DFT results

bare monoclinic HfO2(-111), O atom (bonded to C and Al, and to Hf of the surface) of intact adsorbed AlMe2(OiPr), coverage 0.76 per nm²; PBEsol ΔSCF on r2SCAN+rVV10 geometries (remark: its lab check passed, but had no case like this); core-level O 1s binding energy (from the vacuum level of the adsorbate-free surface, calibrated to one measured line): 537.03 eV; core-level O 1s binding-energy shift (relative to the substrate's own line): 1.37 eV
OH-terminated α-cristobalite SiO₂(101) bearing 4.9 single Si–OH groups per square nanometer, surface O atom (bonded to H and Si, and to Sn of the adsorbate; donating an H bond to O; level with the adsorbate-free surface's top heavy atom) beside intact adsorbed SnCl2, adsorbate coverage of 0.61 per nm²; HSE06 ΔSCF on r2SCAN+rVV10 geometries (remark: its lab check passed, but had no case like this); core-level O 1s binding energy (from the vacuum level of the adsorbate-free surface, calibrated to one measured line): 539.23 eV; core-level O 1s binding-energy shift (relative to the substrate's own line): 1.28 eV
hydroxylated wurtzite ZnO(0001) with a bridging OH density of 5.6 × 10¹⁴ cm⁻², surface O atom (bonded to H and 2 Zn; donating an H bond to O; 0.2 Å above the adsorbate-free surface's top heavy atom) beside intact adsorbed H2S, adsorbate coverage of 0.92 per nm²; r2SCAN ΔSCF on r2SCAN+rVV10 geometries (remark: its lab check passed, but had no case like this; the slab has an unscreened polarization field; the slab's own field lowers the top's lines by roughly 0.2 eV against the substrate's; at best metastable, as a reacted form is lower; a bond of the surface opens); core-level O 1s binding energy (from the vacuum level of the adsorbate-free surface, calibrated to one measured line): 533.44 eV; core-level O 1s binding-energy shift (relative to the substrate's own line): 0.16 eV; initial-state part of the O 1s shift (relative to the substrate's own line): -0.65 eV
hydroxylated α-Al₂O₃(0001) surface with 15.3 bridging OH groups per nm², O atom (in C4H10O2Si; bonded to C and Si; accepting an H bond from O; one of 2 alike) of the adsorbed product of the step O-H* + O-Si(OEt)3* → (O)2Si(OEt)2* + EtOH (earlier: Si(OEt)4 binds at O-H and loses OEt as EtOH), adsorbate coverage of 0.73 per nm²; HSE06 ΔSCF on r2SCAN+rVV10 geometries (remark: its lab check passed, but had no case like this; the product may have lower forms); core-level O 1s binding energy (from the vacuum level of the adsorbate-free surface, calibrated to one measured line): 536.62 eV; core-level O 1s binding-energy shift (relative to the substrate's own line): 2.46 eV
(001)-oriented anatase TiO₂ after surface hydroxylation (4.7 × 10¹⁴ terminal OH groups/cm²), O atom (in C4H8O; bonded to C, and to Ti of the surface; accepting an H bond from O) of reacted butanal (turned into C4H9O2 (with OH from the slab, on Ti)), adsorbate coverage of 0.78 per nm²; HSE06 ΔSCF on r2SCAN+rVV10 geometries (remark: the real surface's full reconstruction is left out; other products may be lower); core-level O 1s binding energy (from the vacuum level of the adsorbate-free surface, calibrated to one measured line): 536.85 eV; core-level O 1s binding-energy shift (relative to the substrate's own line): 1.09 eV
bare (0001)-oriented slab of hexagonal La₂O₃, surface O atom (bonded to 4 La; 0.9 Å below the adsorbate-free surface's top heavy atom) beside reacted SiMe3Cl (split into C3H9Si (on O) and Cl (on La)), adsorbate coverage of 0.83 per nm²; r2SCAN ΔSCF on r2SCAN+rVV10 geometries (remark: its lab check passed, but had no case like this; other products may be lower; a little less sure, as it converged slowly); core-level O 1s binding energy (from the vacuum level of the adsorbate-free surface, calibrated to one measured line): 533.05 eV